DFT results

CuAu-ordered GaAlAs2 in P-4m2 | LDA | CBM effective mass: 0.05 m_0